DFT results

With rev-vdW-DF2, we obtain for gaseous Si4O4Cl8 (SMILES Cl[Si]1(Cl)O[Si](Cl)(Cl)O[Si](Cl)(Cl)O[Si](Cl)(Cl)O1) (from the crystal, s.g. P-1, 1 f.u./primitive cell) a lowest harmonic wavenumber of 2 cm-1. Calculations on gaseous AlC9H23N2O, the monomer of Al2(C7H17N2O)2(Me)4 (C7H17N2O has SMILES CN(C)CC([O-])CN(C)C) (from the crystal with space group P-1, 1 formula unit per primitive cell, hypothetical packing copied from the In analogue, an ordered model of a disordered crystal) with rev-vdW-DF2 yield a lowest harmonic wavenumber of 26 cm-1.